[HSE06 ΔSCF on r2SCAN+rVV10 geometries] unpassivated silicon (100) in the p(2×2) tilted-dimer structure, surface Si atom (bonded to 3 Si, and to N of the adsorbate; 0.4 Å below the adsorbate-free surface's top heavy atom) beside intact adsorbed HNEtMe, coverage 0.85 per nm²: Si 2p3/2 XPS binding energy referred to the vacuum level of the surface before adsorption and calibrated to a single measured peak = 105.01 eV, ΔEB(Si 2p3/2) relative to the substrate line = 0.72 eV
[HSE06 ΔSCF on r2SCAN+rVV10 geometries] SiO₂(101) (α-cristobalite, single SiOH: 4.9 nm⁻²), Si atom (in C4H13N2Si; bonded to H and 2 N, and to O of the surface) of the adsorbed product of the step O-H* + SiH(NMe2)3 → O-SiH(NMe2)2* + HNMe2, coverage 0.61 per nm² (remark: its lab check passed, but had no case like this; the product may have lower forms): Si 2p3/2 XPS binding energy referred to the vacuum level of the surface before adsorption and calibrated to a single measured peak = 107.34 eV, ΔEB(Si 2p3/2) relative to the substrate line = -1.35 eV